First-principles data

According to PBEsol, the (100) surface of Ni2GaSb (Pmn21) (3.7 Å film) has a WF of 4.51 eV.
According to LDA, the (11-20) facet of WC-type molybdenum phosphide (9.7 Å film) has a WF of 4.98 eV.